DFT results

Calculations on a Ga atom (neighbours O at 1.82, 1.82, 1.84 and 1.92 Å; nearest metal In at 3.01 Å; 5.07 Å from the defect) at an O vacancy holding one H (charge 0; as H on metal; the missing O was bonded to 2 In and 2 Zn; nearest metals Zn at 1.9 Å, In at 2.0 Å, In at 2.5 Å, Zn at 2.8 Å and In at 3.5 Å) in InGaZnO$_{4}$ (amorphous, quench rate = 270 K/ps) with HSE06 on r2SCAN geometries (remark: a learned potential made the glass; this form is never the stable one in HSE06) yield a local s spin magnetization inside the PAW sphere of 0.001 electrons, an atomic p spin population (PAW sphere) of 0.001 electrons and a d component of the site-projected spin magnetisation (PAW sphere) of 0.001 electrons.
Calculations on Cl substituting for Sc at the Σ11 (113)[1-10] symmetric tilt grain boundary in L12 Al3Sc (0.9 solute atoms per nm²) with PBEsol + Landauer transport (remark: the same calculation in r2SCAN missed its lab check on pure metals' clean boundaries; may not be converged) yield a solute-induced increase in specific grain boundary resistance of -0.15 fΩ m², an area-normalized resistance of 1.57 fΩ m², a 1 − T̄ (T̄ = mean electron transmission probability) of 47.4 % and a Landauer G/A of 0.3024 ×10¹⁵ S/m².
With harmonic transition-state theory on optB88-vdW//rev-vdW-DF2, we obtain for the reaction Ru(EtCp)(dmpd)* → Ru(cyclo[C(CHCH3)CHCHCHCH])(dmpd)* + H* on Ru(0001) precovered with 7.5 NH per nm² (1.59 nm² cell, dmpd: 2,4-dimethylpentadienyl) (remark: the same calculation in rev-vdW-DF2 missed its lab check on clean surfaces' barriers; may be too fast, as any rise to the separated fragments isn't counted) a log₁₀ of the forward rate constant k$_{f}$ (s⁻¹) at 200 °C of 3.4, a log₁₀ of the forward rate constant k$_{f}$ (s⁻¹) at 300 °C of 5.0 and a log₁₀ of the forward rate constant k$_{f}$ (s⁻¹) at 400 °C of 6.0.
With harmonic transition-state theory on r2SCAN+rVV10//rev-vdW-DF2, we obtain for the Rh(111) surface reaction step RhF$_{5}$(s) + AlH$_{3}$F(s) → RhHF$_{5}$(s) + AlH$_{2}$F(s), with (s) denoting an adsorbed surface species (remark: the same calculation in rev-vdW-DF2 missed its lab check on barriers; a bond is so stretched that an adsorbate may be little more than its pieces; a much lower path may exist; only an estimate, as no saddle converged; the slab's lower magnetic state isn't used; further bonds break past the saddle) a log10 of the backward rate constant in site⁻¹ s⁻¹ at 300 °C and unit coverages of -0.5.
With DFT (r2SCAN), we obtain for Ge substituting for Re at the I2 intrinsic stacking fault on (0001) in hexagonal rhenium (Re) (P6$_{3}$/mmc) (remark: not checked against measurements; the reference site may not be converged) a segregation energy at the site closest to the fault plane (negative = bound) of 0.286 eV and a minimum segregation energy among sites near the fault, negative if attractive of 0.021 eV.
With PW6B95-D3(BJ)//ωB97X-D3(BJ), we obtain for the addition OsO$_{4}$(g) + CH$_{4}$(g) → OsO$_{2}$(CH$_{3}$O)(OH)(g) (remark: not checked against measurements) an enthalpy barrier at 298 K with respect to the free reactants on the singlet potential energy surface of 173.7 kJ mol⁻¹.
Calculations on a Zn atom (bonded to 4 O; to 5 O without the defect; 2.39 Å from the defect) at an O vacancy (charge +2; the missing O was bonded to 1 Ga and 3 Zn; nearest metals Zn at 2.1 Å, Zn at 2.4 Å, Ga at 2.5 Å, Ga at 2.9 Å and Zn at 3.2 Å) in amorphous In-Ga-Zn oxide (In:Ga:Zn = 1:3:6) with DFT (r2SCAN) (remark: not checked against measurements; a learned potential made the glass; the structure isn't a minimum in HSE06; includes a lasting rearrangement of the glass; without the cell's charged background, about 0.2 eV higher per unit of positive charge; with the core hole its sign may differ) yield an initial-state Zn 1s core-level binding energy shift relative to the Zn average in the defect-free film of 0.10 eV and a Zn 1s binding energy shift in the initial-state approximation, relative to the same atom without the defect of 0.38 eV.
Calculations on Au on Pt's site beside a vacancy of Se in free-standing monolayer 1T-PtSe2 with dielectric-dependent range-separated hybrid r2SCAN yield a stable charge state at midgap Fermi level of 0.00 e, an upper limit of the stable charge-state range of 1 e and a lowest thermodynamically stable charge state of -1 e.
Calculations on Al(Me-amd)(C2H5) adsorbed on Al/Co-terminated CoAl(110) (Me-amd: N,N'-dimethylacetamidinate) with r2SCAN+rVV10//rev-vdW-DF2 (remark: the same calculation in rev-vdW-DF2 missed its lab check; the slab's lower magnetic state isn't used) yield a formation energy referenced to solid Al and gas-phase CH$_{4}$, NH$_{3}$ and H$_{2}$ of 3.31 eV.
With LAK on r2SCAN geometries, we obtain for Mg-substituted InP (F-43m, In-site dopant fraction 6.25%, dopant concentration 1.2×10²¹ cm⁻³) (periodic array of neutral dopants, at the undoped r2SCAN+rVV10 lattice, no spin-orbit coupling) (remark: not checked against measurements) a number of valence-band holes per acceptor of 1.
With PBEsol on rescaled r2SCAN geometries, we obtain for $\mathrm{B_{i}}$ in cubic trinickel aluminide (Ni$_{3}$Al) (Pm$\bar{3}$m) (most stable site, B next to 6 Ni, B taken from α-rhombohedral B) (remark: not checked against measurements; run without spin, though r2SCAN would give the crystal moments) a dissolution energy neglecting zero-point vibrations of -1.00 eV.
With rev-vdW-DF2, we obtain for the reaction MoO(PhMe)* → Mo(PhMe)* + O* on Mo(110) (remark: the saddle has no imaginary mode on a rigid slab) a r(Mo···O) of the scissile bond in the transition structure of 3.23 Å, a net Bader charge of the adsorbate at the transition state of -1.82 e and a ZPE correction to the forward barrier of -0.01 eV.
Calculations on the etch step HCl(g) → Cl (on 2 Cu) + H (on 3 Cu) (HCl breaking its H-Cl bond) on clean Cu(110) (1.08 nm² cell) with r2SCAN+rVV10 yield a zero-point energy change upon adsorption prior to reaction of 0 eV and a zero-point correction to ΔE$_{r}$, infinitely separated reactants to product of 0.01 eV.
Calculations on the wet chemical oxidation of the Si-Si bond in silicon (cluster model SiH$_{2}$(OH)-SiH$_{2}$SiH$_{3}$) by aqueous HO$_{2}$⁻ (3 further explicit waters, etchant at 1 mol/L, multistep oxidation) with B3LYP-D4/C-PCM (remark: this method missed its lab check) yield a ΔG at 25 °C from the lower to the upper of the two points defining the ωB97M-V barrier of 35.2 kJ mol⁻¹.
Calculations on the gas-phase reaction LaCp3(SMe2) → LaCp3 + Me2S with PBE0-D3(BJ) (remark: not checked against measurements) yield a bond dissociation enthalpy, ΔH_298 of 69.0 kJ mol⁻¹ and an entropy change of the reaction at 298 K and 1 bar of 158 J/(mol K).
Calculations on wurtzite AlN with Sc on 16.7% of the cation sites ((0001) film at -1% biaxial strain, one quasi-random Al40Sc8N48 cell) with r2SCAN+rVV10 (remark: this method missed its lab check) yield a kt² of 9.2 %.
Calculations on the reaction Al(C2H5)(dmap)* → Al(dmap)* + C2H5* on Al-terminated θ-CuAl2(001) (dmap: 1-dimethylamino-2-propoxide) with harmonic transition-state theory on optB88-vdW//rev-vdW-DF2 (remark: the same calculation in rev-vdW-DF2 missed its lab check on barriers) yield a log₁₀ of the forward rate constant k$_{f}$ (s⁻¹) at 200 °C of 6.0, a log₁₀ of the forward rate constant k$_{f}$ (s⁻¹) at 300 °C of 7.1, a log₁₀ of the forward rate constant k$_{f}$ (s⁻¹) at 400 °C of 7.8 and a log10 of the backward rate constant in site⁻¹ s⁻¹ at 300 °C and unit coverages of 8.9.
Calculations on tetrakis(dimethylamido)zirconium adsorbed on a full inhibitor layer of bis(dimethylamino)dimethylsilane (bound by SiMe2(NMe2)2 → SiC4H12N* + C2H6N*; 1.1 per nm²) on bare TiN(100) (1.78 nm² cell) with r2SCAN+rVV10 yield a d(Zr_mol···H_inh), shortest of 2.95 Å, a precursor Zr height above the top non-hydrogen atom of the undisturbed layer of 3.0 Å and a q$_{Bader}$ of the adsorbed molecule of 0.00 e.
With B3LYP-D4/C-PCM with no outer waters, we obtain for aqueous [Hf(HPO4)(OH)4(H2O)]²⁻ (octahedral, singlet, ligand bound by 1 phosphoryl O, protonated at phosphoryl O; ligand, in any protonation state: phosphate) a bond distance d(O–H) for the H with the most positive atomic charge of 0.969 Å, a zero-point energy of 262.7 kJ mol⁻¹ and a Hf coordination number of 6.
Calculations on the etch step F2(g) → F (on the site's neighbour H) + F (on the site's own Si), with the surface's Si-H parted, which frees HF (the first reaction of F2 near the Si-Si back bond of (*Si)(*SiH)2SiH) on H-terminated Si(110) (one H per surface Si atom) (1.25 nm² cell) with HSE06-D3(BJ)//r2SCAN+rVV10 (remark: its k-points omit Γ, so the gap may be too wide) yield a calculated initial thin-slab band gap including surface states of 2.51 eV, a position of the slab's highest filled level prior to reaction, with the vacuum level set to zero of -5.54 eV, a lowest unoccupied level of the slab relative to the vacuum level before reaction of -3.03 eV and a calculated E$_{g}$ of the thin slab with adsorbed products, surface states included of 2.51 eV.
With optB88-vdW//r2SCAN+rVV10, we obtain for the reaction O-H* + MoO2Cl2 → O-MoO2Cl* + HCl at a full inhibitor layer of trimethoxy(propyl)silane (bound by Si(nPr)(OMe)3 + H* → SiC5H13O2* + CH4O; 2.5 per nm²) on amorphous HfO$_{2}$ with 6.7 OH per 100 Å² of surface (1.19 nm² cell) (remark: not checked against measurements; from a constrained structure, not a true saddle; one patch of a glass that a learned potential made) an E$_{TS}$ relative to the separated reactants of 0.91 eV, an activation energy E$_{a}$ referenced to the adsorbed state of 1.43 eV and a ΔE$_{TS}$, inhibited minus uninhibited surface, each at its best site of 1.88 eV.
With hybrid DFT (HSE06), we obtain for polar Pca2₁ HfO$_{2}$ containing Nd on 18.8% of cation sites together with compensating O-site vacancies on 4.69% of O sites (stress-free, one quasi-random Hf26Nd6O61 cell) (remark: not checked against measurements; the polar phase is strongly distorted) a Hill bulk modulus, B$_{H}$ of 198 GPa and an arithmetic mean of the Voigt and Reuss shear moduli of 91 GPa.
Calculations on an O atom (bonded to 4 In; to 3 In without the defect; 3.08 Å from the defect) at interstitial H (charge -1; as a hydroxyl; nearest metals In at 2.3 Å, In at 2.6 Å, In at 2.7 Å, In at 2.8 Å and In at 3.0 Å) in In$_{2}$O$_{3}$ in the amorphous phase with DFT (r2SCAN) (remark: not checked against measurements; a learned potential made the glass; it may ionize in a larger cell; metals trap two of the electrons, and in HSE06 such forms are almost never as stable as charge +1; includes a lasting rearrangement of the glass; without the cell's charged background, about 0.2 eV higher per unit of positive charge; with the core hole its sign may differ) yield an initial-state O 1s core-level binding energy shift relative to the O average in the defect-free film of -0.09 eV and an O 1s binding energy shift in the initial-state approximation, relative to the same atom without the defect of 0.16 eV.
Calculations on the gas-phase reaction TaF4(NMe2) → TaHF4 + MeN=CH2 with PBE0-D3(BJ) (remark: not checked against measurements) yield a ΔH$_{rxn}$ at 298 K of 222.1 kJ mol⁻¹ and an entropy change of the reaction at 298 K and 1 bar of 166 J/(mol K).
With DD-RSH-CAM, we obtain for $\mathrm{W_{i}}$ in alpha-germanium monoselenide (remark: this charge state isn't settled) a distance between W and its nearest neighbor Ge in the +3 charge state of 2.55 Å, a distance between W and its nearest neighbor Se in the +2 charge state of 2.49 Å, a distance between W and its nearest neighbor Ge in the +1 charge state of 2.52 Å and a distance between W and its nearest neighbor Se in the -3 charge state of 2.51 Å.
With scalar-relativistic r2SCAN, we obtain for a free pair of neutral potassium and arsenic atoms (lowest electronic state found, head-on collision, by centre-of-mass energy) (remark: not checked against measurements) an apsis of the collision at 1000 eV of 0.527 Å and an apsis of the collision at 3000 eV of 0.3558 Å.
Calculations on PCl3 adsorbed on amorphous SiO$_{2}$ with 4.1 OH per 100 Å² of surface (1.45 nm² cell) with rev-vdW-DF2//r2SCAN+rVV10 (remark: not checked against measurements; one patch of a glass that a learned potential made; the slab has a lower form) yield an energy change on adsorption of the intact molecule (negative if bound) of -0.58 eV.
Calculations on the $\mathrm{V_{O}}$-$\mathrm{V_{O}}$ complex in beta-gallium(III) oxide (charge +2, on the O site with 3 Ga at 1.84 to 1.94 Å, atom: O with 4 Ga at 1.93 to 2.10 Å, 2.5 Å from the defect) with r2SCAN ΔSCF (remark: such values missed their lab check) yield an O 1s XPS chemical shift vs. the equivalent site in the defect-free crystal of 1.04 eV, an O 1s core-level shift with respect to the site-averaged pristine bulk value of 1.15 eV, an initial-state contribution to the O 1s core-level shift relative to the same site in the perfect crystal of 1.16 eV and a final-state contribution to the O 1s core-level shift relative to the same site in the perfect crystal of -0.12 eV.
Calculations on interstitial H in BN (F-43m) (neutral, 1 unpaired electron, 1e20 defects/cm³) with HSE06 (partly with r2SCAN force constants) + T-matrix and Boltzmann transport (remark: the same calculation in r2SCAN missed its lab check; leaves out scattering by the defect's spin or reorientation; from a small supercell, whose images affect the defect strongly) yield a phonon thermal conductivity at 300 K with mean free paths limited to 20 nm by boundary scattering of 61.0 W/(m K), a phonon thermal conductivity at 300 K with mean free paths limited to 100 nm by boundary scattering of 164 W/(m K) and a phonon thermal conductivity at 300 K with mean free paths limited to 1000 nm by boundary scattering of 345 W/(m K).
With ωB97M-V without VV10//ωB97X-D3(BJ), we obtain for gaseous SiF2ClI (name: chlorodifluoroiodosilane) a permanent dipole moment of 1.06 D.
Calculations on trigonal NiCuSb$_{2}$ (P$\bar{3}$m1) with LAK (remark: not checked against measurements) yield a spin-summed Fermi surface area of 25.2 Å⁻², an average Fermi velocity of 9.30 ×10⁵ m/s and a g(E$_{F}$), electronic density of states per atom at the Fermi level of 0.336 states/(eV atom).
With optB88-vdW//rev-vdW-DF2, we obtain for the reaction Ni(acac)2* → Ni(CH3C(O)CHC(CH2)O)(acac)* + H* on Ni/Si-terminated NiSi(111) precovered with 2.6 H per nm² (1.54 nm² cell, acac: acetylacetonate) (remark: the same calculation in rev-vdW-DF2 missed its lab check on clean surfaces' barriers) an E$_{TS}$ relative to the gas-phase reactant of -1.22 eV and a ΔE$_{a}$,app (covered − clean), with gas-phase reference states of 0.79 eV.